Within DFT (r2SCAN), NiPd2Te2 (space group Ibam) is found to have an energy of formation of -0.3 eV per atom. Within hybrid DFT (HSE06), rhombohedral AgI₃ (space group R3̄m) is found to have a calculated least direct gap of 0.74 eV. Within DFT (r2SCAN), CaGa2Ge2O8 (space group P21/c) is found to have a density of 4.15 g/cm³, an energy above competing phases of 39 meV/atom and a cohesive energy of 5.12 eV/atom. tetragonal K₃RhSn (space group P4/nmm) was studied in DFT (PBEsol), where its density equals 2.55 g/cm³ and its states at Fermi level equals 0.46 per eV per atom.